First-principles data

cubic Cs2CaOsH6 (space group Fm-3m) | r2SCAN+rVV10 | crystal density: 5.60 g/cc | signed distance to the hull of all other phases (positive above): 258 meV per atom | crystal binding energy relative to isolated atoms: 2.87 eV atom⁻¹
trigonal TlAlTeO6 (space group P312) | HSE06 | computed smallest valence-to-conduction band separation at the same k-point: 3.02 eV | crystal density: 7.28 g/cc
monoclinic SnSb2SeS4 (space group C2/m), non-spin-polarized | r2SCAN+rVV10 | crystal density: 4.84 g/cc | crystal binding energy relative to isolated atoms: 3.38 eV atom⁻¹
orthorhombic Ba2SnS3F2 (space group Pnma) | HSE06 | computed smallest valence-to-conduction band separation at the same k-point: 3.46 eV
rhombohedral CaAg2HgCl6 (space group R-3) | HSE06 | computed E_gap: 3.1 eV
arsenopyrite-type FeAsSe | HSE06 | computed smallest valence-to-conduction band separation at the same k-point: 1.30 eV; vs observed: band gap 0.6 eV (arsenopyrite type, ceramic, thermal gap, from data at 600-900 K, resistivity versus temperature)
rhombohedral LiCuTeBr6 (space group R3) | r2SCAN+D4 | hole effective mass in the heaviest direction: 38.38 m0 | hole DOS mass: 9.50 m0 | energy separation between the highest and second-highest valence bands at the VBM k-point: 0.00 eV | smallest separation ΔE_min to the next band for near-edge hole states: 0.00 eV | hole effective mass averaged in the layer plane: 3.44 m0
CaC2-type lutetium dicarbide | r2SCAN | crystal density: 8.67 g/cc | signed distance to the hull of all other phases (positive above): 102 meV per atom | crystal binding energy relative to isolated atoms: 6.83 eV atom⁻¹ | density of states at the Fermi level: 0.22 per eV per atom; vs observed: density 8.728 g/cm³ (X-ray)